Calculated properties

Calculations on an isolated Ca⁰–Ba⁰ atom pair (lowest electronic state found, relative to the separate atoms) with scalar-relativistic ωB97M-V (remark: not checked against measurements) yield an interaction potential at an internuclear distance of 0.7 Å of 634.4 eV, an interaction potential at an internuclear distance of 0.8 Å of 409.2 eV, an interaction potential at an internuclear distance of 0.9 Å of 277.2 eV, an interaction potential at an internuclear distance of 1 Å of 191.5 eV, an interaction potential at an internuclear distance of 1.1 Å of 131.3 eV and an interaction potential at an internuclear distance of 1.2 Å of 91.15 eV. With HSE06, we obtain for an N vacancy near the interface of Al2O3 on GaN(0001) (4.1 Å into the GaN from interface 1, the Ga face, (0001), of GaN against Al2O3, at a site bonded to 4 Ga) (remark: one site in one model) a total spin magnetic moment (q = -1) of 0.00 μ_B and a minimum Ga–Ga distance across the vacancy (q = -1) of 2.65 Å. Calculations on an O atom (bonded to 3 In; 2.97 Å from the defect) at an O vacancy holding one H (charge +1; as H on metal; the missing O was bonded to 3 In; nearest metals In at 2.1 Å, In at 2.3 Å, In at 2.5 Å, In at 3.1 Å and In at 3.2 Å) in amorphous In-Zn mixed oxide with a molar In-to-Zn ratio of 5:1 with r²SCAN (remark: not checked against measurements; a learned potential made the glass; without the cell's charged background, about 0.2 eV higher per unit of positive charge; with the core hole its sign may differ) yield an initial-state oxygen 1s core-electron binding energy minus its mean value in the film without defects of -0.43 eV and a defect-induced initial-state shift in the O 1s binding energy of the same atom of 0.01 eV. With r2SCAN+rVV10, we obtain for a free-standing (011) film of 8 cation layers cut from polar orthorhombic (Pca21) ZrO2 (polar axis c, with 2 H2O taken up on each face and 1 × (H⁺ taken off on the positive face and H⁺ added on the negative face) per 38 Å² cell) (remark: not checked against measurements; sensitive to the arrangement of H; the k-mesh can miss a band edge) a bulk-referenced electron affinity (positive polarization face) of 2.92 eV and a bulk-referenced electron affinity (negative polarization face) of 1.79 eV. With scalar-relativistic CCSD(T), we obtain for an isolated pair of neutral Be and Kr atoms (lowest electronic state found, relative to the separate atoms) (remark: not checked against measurements) an interaction potential at an internuclear distance of 0.35 Å of 902.1 eV, an interaction potential at an internuclear distance of 0.4 Å of 655.6 eV, an interaction potential at an internuclear distance of 0.45 Å of 480.6 eV, an interaction potential at an internuclear distance of 0.5 Å of 358.2 eV, an interaction potential at an internuclear distance of 0.6 Å of 211.3 eV and an interaction potential at an internuclear distance of 0.7 Å of 134.3 eV. With scalar-relativistic r2SCAN, we obtain for an isolated pair of neutral Ti and Rh atoms (lowest electronic state found) a gap from the lowest to the next electron configuration found with the atoms 0.9 Å apart of 0.76 eV, a gap from the lowest to the next electron configuration found with the atoms 1 Å apart of 0.64 eV, a gap from the lowest to the next electron configuration found with the atoms 1.1 Å apart of 0.43 eV, a gap from the lowest to the next electron configuration found with the atoms 1.2 Å apart of 0.17 eV, a gap from the lowest to the next electron configuration found with the atoms 1.3 Å apart of 0.14 eV and a gap from the lowest to the next electron configuration found with the atoms 1.4 Å apart of 0.18 eV. Calculations on BuSH adsorbed on bare TiN(100) (coverage 0.86 per nm², intact) with r2SCAN+rVV10 (remark: this method missed its lab check) yield an adsorption energy (negative if bound) of -1.06 eV. Calculations on single Sr adatom on a free-standing h-BN monolayer containing a single B vacancy with rev-vdW-DF2 on r2SCAN+rVV10 geometries (remark: not checked against measurements; leaving the opening costs more) yield a penetration barrier through the sheet from the landing site of 4.49 eV. Calculations on Ge–O bond cleavage in Ge(OH)3-OGe(OH)3 (a cluster model of GeO2) by NH3 in aqueous solution (3 further explicit waters, etchant at 1 mol/L, associative path) with LC-ωPBE-D3(BJ)/SMD//B3LYP-D4 (remark: this method missed its lab check; the change with temperature is unreliable) yield a log10 of the Eyring rate constant per bond (s⁻¹) at 80 °C and 1 M etchant of 1.8. Calculations on an ordered monolayer of the phosphonic acid C12H11O3P (R-PO(OH)2 → RPO3H* + H*, R = biphenyl-4-yl, H* on a surface anion) on clean (101) facet of anatase-phase TiO2 with rev-vdW-DF2 (remark: not checked against measurements; a small difference, which magnifies errors) yield a grafting energy per additional molecule between grafting densities of 2.58 and 3.45 nm⁻² (negative = favourable) of -3.1 eV. With r2SCAN on r2SCAN+rVV10 geometries, we obtain for a free-standing wurtzite (P6_3mc) GaN(11-20) slab with 3 cation layers (bare) (remark: not checked against measurements) a surface energy σ (mean of both faces) of 2.05 J/m^2, an energy difference ΔE relative to the bulk P63mc wurtzite polymorph of 1221.0 meV per cation and a vacuum-level difference ΔE_vac between the two sides (absolute value) of 0.00 eV. With RPBE//rev-vdW-DF2, we obtain for the MoO2Cl2/Mo(110) adsorption system (remark: the same calculation in rev-vdW-DF2 missed its lab check) an adsorption energy E_ads (negative = bound) of -2.88 eV and a ΔE_form (ref. Mo(s), HCl(g), H2O(g), H2(g)) of -3.62 eV. With ωB97M-V//ωB97X-D3(BJ), we obtain for the gas-phase dissociative ionization e⁻ + AlH3(PMe3) → AlH3 + PMe3⁺ + 2 e⁻ (remark: not checked against measurements) a thermochemical threshold Eth(0 K) of 8.86 eV. Calculations on an O atom (bonded to 2 In and 1 Zn; 2.92 Å from the defect) at interstitial H (charge -1; as a hydroxyl; nearest metals Zn at 2.6 Å, In at 2.7 Å, In at 2.8 Å, In at 3.0 Å and Ga at 3.2 Å) in amorphous 2:2:1 indium-gallium-zinc oxide with LAK on r2SCAN geometries (remark: such values missed their lab check; a learned potential made the glass; metals trap two of the electrons, and in HSE06 such forms are almost never as stable as charge +1; includes a lasting rearrangement of the glass) yield a ¹⁷O quadrupolar coupling constant C_Q of 4.85 MHz. With r2SCAN+rVV10, we obtain for the reaction Si-O + HF → Si-F + H-O of one molecule with one Si-O bond in Hf2Si2O5N2 in the amorphous state (at one 1.6 Å bond picked for a low transition state, with the attacked Si bonded to 3 O and 1 N, and the leaving O to 1 Si and 1 Hf at an angle of 137° to the bond, before the molecule comes) (remark: a learned potential made the glass) an atoms-in-molecules (AIM) charge on the Si undergoing attack of 3.18 e and a q_Bader(leaving O) of -1.48 e. With one-shot HSE06 on r2SCAN+rVV10 orbitals and geometries, we obtain for a free-standing SnO2(001) thin film (rutile, P42/mnm, 11 cation layers) (bare) (remark: not checked against measurements) a surface energy σ (mean of both faces) of 2.06 J/m^2 and an energy difference ΔE relative to the bulk tetragonal rutile (P42/mnm) phase of 526.6 meV per cation.